First-principles data

The reaction SiHCl3(g) → SiHCl2* + Cl* (dissociative adsorption; SiHCl2 goes to the Ge atom and Cl to the Si atom) at two bonded surface atoms (bare Si and bare Ge) on otherwise H-covered Si(110) (1.25 nm² cell) was studied in HSE06-D3(BJ)//r2SCAN+rVV10 with a CCSD(T) cluster correction (remark: r2SCAN+rVV10 missed its lab check on barriers), where its activation barrier from the adsorbed state equals 0.37 eV, its apparent activation energy (TS relative to the separated reactants) equals -0.07 eV, its reverse activation barrier E_a(rev) equals 2.18 eV and its E_a,overall (largest energy increase from any state to a later one) equals 0.37 eV.

Within B2GP-PLYP-D3(BJ)//ωB97X-D3(BJ), the gas-phase dissociative ionization e⁻ + SiF3O → SiF3 + O⁺ + 2 e⁻ (remark: not checked against measurements) is found to have a 0 K thermochemical threshold energy of 18.50 eV.

Within PBE0-D3(BJ) on r2SCAN+rVV10 geometries, the reaction Ta-O + HF → Ta-F + H-O of one molecule with one Ta-O bond in amorphous Ta2O5 (lowest found in a search over such bonds) (remark: the same calculation in r2SCAN+rVV10 missed its lab check on reaction energies; a learned potential made the glass; the search is unsure in glasses with a metal; the attacked bond doesn't fully break) is found to have a Δ_rE relative to the infinitely separated molecule and glass, negative if exoergic of -1.14 eV.

SrPd2Si2 (I4/mmm) (r2SCAN-relaxed structure) was studied in LAK, where its Fermi velocity averaged over the Fermi surface equals 6.52 ×10⁵ m/s.

Within transition-state theory on HSE06-D3(BJ)//r2SCAN+rVV10 with a CCSD(T) cluster correction, the etch step (*O)2SiF2 + H2S(g) → (*O)SiF2(SH) + *OH (H2S breaking the Si-O back bond) on α-quartz SiO2(0001) slab at a geminal hydroxyl coverage of 9.7 OH/nm² (1.44 nm² supercell) (remark: r2SCAN+rVV10 missed its lab check on barriers; a higher saddle may lie on the way) is found to have a log10(r/s⁻¹) for barrier crossing per vacant site from the gas at 1 Torr and 25 °C of -30.9, a log10(r/s⁻¹) for barrier crossing per vacant site from the gas at 1 Torr and 250 °C of -17.0, a log10(r/s⁻¹) for barrier crossing per vacant site from the gas at 1 Torr and 600 °C of -9.5, a log10 of the rate constant in s⁻¹ for reaction from the adsorbed state at 25 °C of -28.3, a log10 of the rate constant in s⁻¹ for reaction from the adsorbed state at 250 °C of -11.4 and a log10 of the rate constant in s⁻¹ for reaction from the adsorbed state at 600 °C of -2.3.

A H dopant on a C site (HC) in 4H-silicon carbide (4H structure, H off-center at the quasicubic C site, 1×10²⁰ defects per cm³ in the +1 charge state, ignoring scattering by free carriers, averaged over crystal directions) was studied in HSE06 (partly with r2SCAN force constants) + T-matrix and Boltzmann transport (remark: the same calculation in r2SCAN missed its lab check on dopants that give free carriers; the defect's scattering is probably a little low; from a small supercell, whose images affect the defect strongly; rough, as an atom is too loosely held to be harmonic), where its lattice thermal conductivity at 300 K with a boundary scattering length of 20 nm equals 23.8 W m-1 K-1, its lattice thermal conductivity at 300 K with a boundary scattering length of 100 nm equals 45.8 W m-1 K-1 and its lattice thermal conductivity at 300 K with a boundary scattering length of 1000 nm equals 66.9 W m-1 K-1.

the H3O⁺-promoted hydrolysis of the Si–N bond of the Si3N4 model cluster Si(OH)3-N(SiH3)2 in water (associative pathway, 3 additional explicit waters, etchant concentration 1 mol/L) was studied in LC-ωPBE-D3(BJ)/SMD//B3LYP-D4 (remark: this method missed its lab check; the change with temperature is unreliable; ωB97M-V's Si-N barriers are far below those from measured etch rates), where its base-10 logarithm of the per-bond Eyring rate in s⁻¹ at 80 °C and an etchant concentration of 1 mol L⁻¹ equals 0.1 and its base-10 logarithm of the per-bond Eyring rate in s⁻¹ at 160 °C and an etchant concentration of 1 mol L⁻¹ equals 0.6.

Within scalar-relativistic ωB97M-V, an isolated neutral Sc–Cu atom pair (collision: head-on, energy: CM frame, electronic state: lowest found) (remark: not checked against measurements) is found to have a r_min at 1 eV of 1.847 angstrom, a r_min at 3 eV of 1.683 angstrom, a r_min at 10 eV of 1.427 angstrom, a r_min at 30 eV of 1.189 angstrom, a r_min at 100 eV of 0.932 angstrom and a r_min at 300 eV of 0.709 angstrom.

Within r2SCAN+rVV10, a polar Pca2_1 Hf0.5Zr0.5O2(001) slab between the Ti faces of two TiN(111) electrodes shorted together (8 cation planes thick, ordered alloy, rock-salt TiN strained to fit the film, abrupt single-domain model, polarization counted from cubic fluorite, with 1 O added for each outermost cation at its top interface, polarized toward the top interface) (remark: not checked against measurements; a band edge is near the Fermi level in r2SCAN+rVV10, so carriers may spill into the film; the reference film became distorted at an interface) is found to have an n-type Schottky barrier shift at the top interface with respect to the stoichiometric case of -0.24 eV.

Within detailed balance with unit sticking on rev-vdW-DF2, adsorbed CH3I on N/Ti-terminated TiN(100) (remark: this method missed its lab check on binding energies) is found to have a log10 of the rate constant for desorption in s⁻¹ at 200 °C of 10.0, a log10 of the rate constant for desorption in s⁻¹ at 300 °C of 10.8 and a log10 of the rate constant for desorption in s⁻¹ at 400 °C of 11.3.

A F dopant on an O site (FO) in wurtzite beryllium oxide (charge state +1, free-carrier scattering neglected, defect concentration 1 × 10²⁰ cm⁻³) was studied in r2SCAN + T-matrix and Boltzmann transport (remark: this method missed its lab check on dopants that give free carriers), where its mean rate of pure mass-difference scattering of phonons by defects at 3 THz equals 0.0054 ns⁻¹, its mean rate of pure mass-difference scattering of phonons by defects at 4 THz equals 0.018 ns⁻¹, its mean rate of pure mass-difference scattering of phonons by defects at 6 THz equals 0.10 ns⁻¹, its mean rate of pure mass-difference scattering of phonons by defects at 8 THz equals 0.40 ns⁻¹, its mean rate of pure mass-difference scattering of phonons by defects at 12 THz equals 3.3 ns⁻¹ and its mean rate of pure mass-difference scattering of phonons by defects at 16 THz equals 3.9 ns⁻¹.

Within PBEsol ΔSCF on HSE06 geometries, the mean line of the regular As atoms inside the GaAs in a stack of coherent epitaxial film of In0.5Ga0.5P on the (001) surface of GaAs (remark: one small model of the interface; the alloy is an ordered stand-in) is found to have an As 3d binding-energy shift from gaseous AsH3, with the solid referenced to the VBM of GaAs and the gas to the vacuum level of -7.94 eV.

N on O's site in amorphous In2O3 (at an O site originally bonded to In at 2.09 Å, In at 2.10 Å, In at 2.17 Å, Fermi level at the conduction band minimum, against ½N2 and ½O2) was studied in HISS (remark: a learned potential made the glass; not checked against measurements, and a related check on crystals missed; a single hole may be bound too weakly; one site in one model), where its defect formation energy, q = 0 equals 4.44 eV.

Within LAK on r2SCAN geometries, a Ga atom (bonded to 5 O at 1.86 to 2.09 Å) in a-InGaZnO (In:Ga:Zn = 3:2:1) (no defects, quench #1) (remark: such values missed their lab check; a learned potential made the glass) is found to have a ⁷¹Ga quadrupole coupling constant (C_Q) of -11.8 MHz.

Within rev-vdW-DF2, cyclo-C(CC)CCC(CH2)CHCH adsorbed on Ru(10-15) is found to have a d(C_ads–Ru_surf), shortest of 2.01 angstrom and a max. C-C bond length (adsorbate) of 1.48 angstrom.

Sr-doped wurtzite Zn0.67Mg0.33O with Sr on 8.33% of cation sites (cell and ions relaxed to zero stress, one Zn28Mg16Sr4O48 SQS cell, single ferroelectric domain) was studied in hybrid DFT (HSE06) (remark: not checked against measurements), where its elastic tensor component C11 equals 183 GPa, its elastic tensor component C12 equals 105 GPa, its elastic tensor component C13 equals 92 GPa, its elastic tensor component C33 equals 169 GPa and its elastic tensor component C44 equals 42 GPa.

Within transition-state theory on HSE06-D3(BJ)//r2SCAN+rVV10 (no better than guessing on published processes), the initial uptake of tetrakis(dimethylamido)hafnium after the inhibitor acetylacetone (enol) (100 Pa; a layer with a one-molecule gap in each cell wherever it stays) on non-crystalline WO3 bearing 4.1 surface OH per nm² to mimic the native oxide of W metal in comparison with non-crystalline HfO2 bearing 6.7 surface OH per nm² (precursor gas at 10 Pa) (remark: r2SCAN+rVV10 missed its lab check on sticking probabilities; first steps on ideal surfaces, not a film's selectivity; one patch of a glass that a learned potential made; the limits are for a further step that takes 1 s or no time; this approach missed its lab check on selectivity; uptake on HfO2 is rough; uptake on oxidised W is rough) is found to have a lower limit of log10 of the uptake rate on oxidised W over that on HfO2 at 150 °C of 7.1, a lower limit of log10 of the uptake rate on oxidised W over that on HfO2 at 250 °C of 7.8, a lower limit of log10 of the uptake rate on oxidised W over that on HfO2 at 350 °C of 8.2, a log10 of the oxidized-W/HfO2 uptake rate ratio, upper limit, at 150 °C of 17.8, a log10 of the oxidized-W/HfO2 uptake rate ratio, upper limit, at 250 °C of 17.3 and a log10 of the oxidized-W/HfO2 uptake rate ratio, upper limit, at 350 °C of 16.2.

oxyvanite (trivanadium pentoxide) was studied in RPBE//rev-vdW-DF2 (remark: not checked against measurements; open d shells are described poorly without a U), where its enthalpy of formation at 298 K from solid V and O2 gas at 1 bar (harmonic approximation) equals -2.146 eV atom⁻¹.

the gas-phase dissociative ionization e⁻ + C2HF3 → CHF=CF⁺ + F + 2 e⁻ (parent molecule: trifluoroethylene) was studied in B2GP-PLYP-D3(BJ)//ωB97X-D3(BJ) (remark: this method's mean absolute error is over its lab check's limit; a ground state's spin is unsure), where its 0 K thermochemical threshold energy equals 15.20 eV.

Within DFT-PBEsol, rutile-type TiO2 (I212121 film in (001) orientation, strained 0% along both in-plane directions) (remark: not checked against measurements; its symmetry isn't settled) is found to have a strain energy relative to the unstrained cell of 0.0 meV per formula unit and a mean of the two in-plane principal stresses (tension taken as positive) of 0.0 GPa.

A Ga atom (bonded to 5 O at 1.87 to 2.09 Å) in amorphous In-Ga-Zn oxide (In:Ga:Zn = 1:1:4) (defect-free, quenched sample 1) was studied in r2SCAN with semicore states (remark: such values missed their lab check; a learned potential made the glass), where its ⁷¹Ga quadrupole coupling constant (C_Q) equals 23.5 MHz.

The reaction SiH2Cl* → SiH* + HCl(g) (elimination from an adsorbed fragment; the group's Cl leaves with one of its own H atoms) at the two atoms of one dimer (Ge-SiH2Cl and Ge-H) on otherwise H-terminated Ge(001)-(2×1) (surface cell area 2.56 nm²) was studied in ωB97M-V//r2SCAN+rVV10 with a CCSD(T) cluster correction (remark: not checked against measurements), where its net reaction energy to the desorbed, separated products equals 2.78 eV, its E_rxn, adsorbed final state, no desorption equals 2.56 eV and its energy needed to release the adsorbed product into the gas phase equals 0.23 eV.

the aqueous conversion of [GaF3(OH)(H2O)2]⁻ (octahedral, singlet) to [GaF3(OH)]⁻ (tetrahedral, singlet) (H₂O(l) used to balance the equation) was studied in PBE0-D3(BJ)/SMD//B3LYP-D4 with no outer waters (remark: not checked against measurements), where its standard Gibbs free energy change at 25 °C equals -46.4 kJ mol⁻¹.

The reaction Hf(NMe2)4 → C8H23HfN4* + H* (by C-H scission; Hf(NMe2)4 = tetrakis(dimethylamido)hafnium) at a full inhibitor layer of ethanol (bound by EtOH → C2H5O* + ½ H2; 6.7 per nm²) on bare W(110) (1.48 nm² cell, gas at 10 Pa) was studied in transition-state theory on optB88-vdW//r2SCAN+rVV10 (remark: not checked against measurements; a product has no bond to the surface, and might desorb; an unconfirmed saddle; its electronic state is in doubt; the inhibitors move aside, over an unknown barrier; with estimated vibrations), where its log10 of the reverse rate constant in s⁻¹ at 250 °C equals 1.3.

the gas-phase reaction Al(N(CH3)2)2(iPr-amd) → Al(N(CH3)2)2 + iPr-amd (iPr-amd: N,N'-diisopropylacetamidinate) was studied in RPBE//PBE0-D3(BJ) (remark: not checked against measurements), where its Δ_rH(298 K) equals 394.3 kJ mol⁻¹.

Within DFT-PBEsol, the band of the rock of SiH3 bonded to O (the lower in wavenumber of 2 such; one mode per cell) at the reacting site after the step O-H* + SiH3(NSi2H6) → O-SiH3* + disilazane on hydroxylated alpha-Al2O3 (0001) carrying 15.3 × 10¹⁴ bridging OH/cm² (1.4 nm² supercell) (remark: not checked against measurements; the product may have lower forms; rough, from few k-points) is found to have an in-plane infrared intensity I_x + I_y per cell of 190 km/mol.

Within HSE06 on r2SCAN geometries, an In atom (bonded to 5 O; 3.78 Å from the defect) at interstitial H (charge +1; as a hydroxyl; nearest metals Zn at 2.3 Å, Zn at 2.5 Å, In at 2.5 Å, In at 2.7 Å and In at 2.9 Å) in amorphous In-Ga-Zn oxide (In:Ga:Zn = 5:1:6) (remark: such values missed their lab check, which had only other elements; a learned potential made the glass) is found to have a ¹¹⁵In quadrupole coupling C_Q (eQV_zz/h) of -229 MHz.

Within r2SCAN+rVV10, layered hexagonal (held flat) Al0.67Sc0.33N with La on 8.33% of the cation sites (clamped to the wurtzite phase's (0001) plane at 0% biaxial strain, one quasi-random Al28Sc16La4N48 cell) is found to have a mean Al charge state from Bader partitioning, positive for electron loss of 2.50 e, a mean Sc charge state from Bader partitioning, positive for electron loss of 1.85 e, a mean La charge state from Bader partitioning, positive for electron loss of 1.73 e and a mean N charge state from Bader partitioning, positive for electron loss of -2.22 e.

one Ag adatom on freestanding monolayer h-BN with a single V_B, in-plane lattice expanded by 2% biaxially was studied in RPBE on r2SCAN+rVV10 geometries (remark: not checked against measurements; assumes that the spin changes freely; leaving the opening costs more), where its penetration barrier through the sheet from the landing site equals 1.18 eV.

adsorbed Au cluster of size n = 4 on Ti(0001) (unreacted with the surface) was studied in DFT-PBEsol (remark: the same calculation in r2SCAN+rVV10 missed its lab check; the program warned about an electronic state; the slab's magnetism may be an artefact), where its energy of the heaped or upright form less the flat-lying form equals 1.80 eV.

Within scalar-relativistic r2SCAN, an isolated neutral Sr–Ru atom pair (lowest electronic state found, unrestricted calculation) is found to have a net number of unpaired electrons at 1.8 Å of 0.00, a net number of unpaired electrons at 2 Å of 2 and a net number of unpaired electrons at 2.2 Å of 2.

a single Mo adatom at a square-microfacet (A-type) step on the Rh(111) surface was studied in DFT-PBEsol (remark: the same calculation in r2SCAN+rVV10 missed its lab check on barriers; the adatom is metastable, as it's lower once it enters or rearranges the surface), where its upper-terrace surface diffusion activation energy, hop mechanism equals 0.455 eV, its activation energy for adatom hopping along the foot of the step equals 0.857 eV, its downhill hopping barrier across the step, from the upper edge equals 1.247 eV, its Schwoebel barrier for hopping over the step edge (descent saddle less terrace saddle) equals 0.936 eV, its exchange barrier for interlayer transport down the step, measured from the upper-edge site equals 0.280 eV and its Ehrlich–Schwoebel barrier for exchange (step-descent saddle energy minus terrace saddle energy) equals -0.031 eV.